DFT results

gas-phase ion-pair dissociation e⁻ + SnF₂Cl → SnF₂⁺ + Cl⁻ + e⁻ by B2GP-PLYP-D3(BJ)//ωB97X-D3(BJ) (remark: not checked against measurements) -> thermochemical threshold at 0 K 9.08 eV
gas-phase dissociative ionization e⁻ + ZnCl(hmds) → ZnCl + hmds⁺ (rearranged) + 2 e⁻, hmds: bis(trimethylsilyl)amido by PBE0-D3(BJ)//ωB97X-D3(BJ) (remark: not checked against measurements) -> thermochemical threshold at 0 K 9.41 eV
gas-phase dissociative ionization e⁻ + IrCp(C2H4)2 → Ir(C2H4)2 + Cp⁺ + 2 e⁻ by PBE0-D3(BJ)//ωB97X-D3(BJ) (remark: not checked against measurements) -> thermochemical threshold at 0 K 11.99 eV
gas-phase dissociative ionization e⁻ + Ga(CH2Ph)Cl2 → GaCl2 + CH2Ph⁺ + 2 e⁻ by ωB97M-V//ωB97X-D3(BJ) (remark: not checked against measurements) -> thermochemical threshold at 0 K 9.83 eV
dissociative electron attachment to gas-phase ZrCl₄(AsH₃) producing ZrCl₄⁻ and AsH₃ by ωB97M-V//ωB97X-D3(BJ) (remark: not checked against measurements) -> thermochemical threshold at 0 K -1.41 eV
gas-phase dissociative ionization e⁻ + BCl3(NCMe) → BCl3 + MeCN⁺ + 2 e⁻, NCMe: acetonitrile by B2GP-PLYP-D3(BJ)//ωB97X-D3(BJ) (remark: not checked against measurements) -> thermochemical threshold at 0 K 12.40 eV
dissociative attachment process e + SnOF₂ → F + SnOF⁻ in the gas phase by ωB97M-V//ωB97X-D3(BJ) (remark: not checked against measurements) -> thermochemical threshold at 0 K 0.62 eV
dissociative attachment process e + CF₃CH₂I → I + CF₃CH₂⁻ in the gas phase, parent molecule: 1,1,1-trifluoro-2-iodoethane by PBE0-D3(BJ)//ωB97X-D3(BJ) (remark: not checked against measurements) -> thermochemical threshold at 0 K 0.97 eV
gas-phase dissociative electron attachment e⁻ + SiCl2(OMe2) → SiCl(OMe2) + Cl⁻ by CCSD(T)//ωB97X-D3(BJ) (remark: not checked against measurements) -> thermochemical threshold at 0 K 0.88 eV
gas-phase ion-pair formation e⁻ + FeCp(CO)2 → Fe(CO)2⁺ + Cp⁻ + e⁻ by ωB97M-V//ωB97X-D3(BJ) (remark: not checked against measurements) -> thermochemical threshold at 0 K 8.33 eV
gas-phase ion-pair dissociation e⁻ + RuCl₃Br → RuCl₃⁺ + Br⁻ + e⁻ by ωB97M-V//ωB97X-D3(BJ) (remark: not checked against measurements; a ground state's spin is unsure) -> thermochemical threshold at 0 K 8.29 eV
electron-impact dissociative attachment of CBrI₂ gas forming CI₂ and Br⁻ by r2SCAN-D4//ωB97X-D3(BJ) (remark: not checked against measurements) -> thermochemical threshold at 0 K -0.76 eV
gas-phase dissociative electron attachment e⁻ + MeCpH → C6H7⁻ (SMILES [CH2]C1=CC=CC1) + H, parent molecule: 1-methylcyclopentadiene by PBE0-D3(BJ)//ωB97X-D3(BJ) (remark: not checked against measurements) -> thermochemical threshold at 0 K 2.82 eV
electron-induced ion-pair dissociation of gaseous AgCl(N₂) into N₂⁺ and AgCl⁻ by PBE0-D3(BJ)//ωB97X-D3(BJ) (remark: not checked against measurements) -> thermochemical threshold at 0 K 14.72 eV
gas-phase dissociative ionization e⁻ + AlH(NMe2)2 → AlH(NMe2)⁺ + NMe2 + 2 e⁻ by r2SCAN-D4//ωB97X-D3(BJ) (remark: not checked against measurements) -> thermochemical threshold at 0 K 10.41 eV
gas-phase ion-pair formation e⁻ + SiEt4 → SiEt3⁺ + C2H5⁻ + e⁻ by r2SCAN-D4//ωB97X-D3(BJ) (remark: not checked against measurements) -> thermochemical threshold at 0 K 9.91 eV
gas-phase ion-pair dissociation e⁻ + SnOCl₂ → SnCl₂⁺ + O⁻ + e⁻ by CCSD(T)//ωB97X-D3(BJ) (remark: not checked against measurements) -> thermochemical threshold at 0 K 11.00 eV
gas-phase dissociative electron attachment e⁻ + Ti(OiPr)3 → Ti(OiPr)2⁻ + OiPr by r2SCAN-D4//ωB97X-D3(BJ) (remark: not checked against measurements) -> thermochemical threshold at 0 K 4.31 eV
the gas-phase dissociative ionization e⁻ + WF5(OH) → WF4(OH) + F⁺ + 2 e⁻ by B2GP-PLYP-D3(BJ)//ωB97X-D3(BJ) (remark: not checked against measurements) -> thermochemical threshold at 0 K 22.19 eV
electron-impact cracking of SeO(OH)₂ gas to SeO(OH)⁺ + OH + 2e⁻ by B2GP-PLYP-D3(BJ)//ωB97X-D3(BJ) (remark: not checked against measurements) -> thermochemical threshold at 0 K 11.73 eV
gas-phase ion-pair dissociation e⁻ + SiF₃(OH) → SiF₂(OH)⁺ + F⁻ + e⁻ by r2SCAN-D4//ωB97X-D3(BJ) (remark: not checked against measurements) -> thermochemical threshold at 0 K 11.92 eV
gas-phase dissociative ionization e⁻ + Ti(NMe2)(OH)2 → Ti(NMe2)(OH) + OH⁺ + 2 e⁻ by PBE0-D3(BJ)//ωB97X-D3(BJ) (remark: not checked against measurements) -> thermochemical threshold at 0 K 18.10 eV
gas-phase dissociative electron attachment e⁻ + SnMe3(OH) → SnMe2(OH) + CH3⁻ by PBE0-D3(BJ)//ωB97X-D3(BJ) (remark: not checked against measurements) -> thermochemical threshold at 0 K 2.90 eV
dissociative electron attachment to gas-phase In(NCO)₂ producing In(NCO)⁻ and NCO by r2SCAN-D4//ωB97X-D3(BJ) (remark: not checked against measurements) -> thermochemical threshold at 0 K 1.11 eV